Calculated properties

vdW-DF-cx predicts that ScNbMnFe [F-43m] has a net moment of 0.08 μB per atom.

GGA-PBEsol gives AuRh7 [Fm-3m] (-2.4% uniaxial strain along [110]) a density of states within about 0.2 eV of the Fermi level of 1.596 states/eV per atom, an energy relative to the unstrained cell of 10.01 meV/atom and a uniaxial stress, positive in tension of -10.14 GPa.

GGA-PBEsol predicts that Ba2LuO3F [P4/nmm] has a calculated band gap of 3.01 eV.

r2SCAN meta-GGA gives Hf5Cr2N3 [R-3m] a density of 11.74 g/cm³, a mean distance to the nearest neighbour of 2.379 Å, a lattice constant a of 3.167 Å, a lattice constant c of 50.74 Å and a mean distance from the Cr site to its 12 nearest neighbours of 3.026 Å.

HSE06 hybrid DFT predicts that LuVPO [Pmma] has a largest spin moment on one atom of 2.166 μB.

r2SCAN+D3(BJ)-ATM gives C10H4Cl2N4S4 [P2_1/c] (remark: doubtful) a hole mass (harmonic mean over directions) of 2.167 m_e.

EAM (force field) predicts that Pd3Au [Cmmm] has a volume of 15.3 Å³ per atom.

optB88-vdW gives Sn2SSe3 [Cm] (Cm order with 46% unlike pairs) (remark: doubtful: it includes the strain energy of another functional's geometry) an energy relative to the Cm order with 50% unlike pairs of 0.154 meV/atom.

r2SCAN meta-GGA gives Cs2Zn2SbP [P-6m2] a volume of 32.7 Å³ per atom.

PET-MAD-S 1.6 (machine-learned potential) predicts that Hf2In2C [R-3m] has a volume of 19.3 Å³ per atom.

r2SCAN meta-GGA predicts that Sc4AsO4 [I4/m] has a density of 4.337 g/cm³, a mean distance to the nearest neighbour of 2.234 Å, a lattice constant a of 7.493 Å, a lattice constant c of 4.347 Å and a mean distance from the O site to its 5 nearest neighbours of 2.204 Å.

r2SCAN meta-GGA gives Ba2WInO6 [Fm-3m] (remark: doubtful: the average over energy may be far from the value at the Fermi level itself, and can even change the other way) a density of states within about 0.2 eV of the Fermi level of 0.794 states/eV per atom.

DFT-LDA gives C8H12P4 [P-1] a calculated band gap of 2.25 eV.

r2SCAN meta-GGA gives Sc5SiTe4 [I4/m] ((001)-plane biaxial strain: +3%) a lattice constant a of 9.523 Å, a lattice constant c of 5.712 Å, a density of 4.893 g/cm³, a mean distance to the nearest neighbour of 2.749 Å, a shortest distance from Sc to its first shell of neighbours of 2.615 Å and a longest distance from Sc to its first shell of neighbours of 3.371 Å.

PET-MAD-S 1.6 (machine-learned potential) predicts that WMo2Ge2Si4 [C2/m] has a volume of 13.9 Å³ per atom.

HSE06 hybrid DFT gives B2 PdAl [Pm-3m] (-0.5% uniaxial strain along [111]) a density of states within about 0.2 eV of the Fermi level of 0.258 states/eV per atom, a mean Fermi velocity of 12.74 10⁵ m/s, an energy relative to the unstrained cell of 0.210 meV/atom and a uniaxial stress, positive in tension of -0.926 GPa.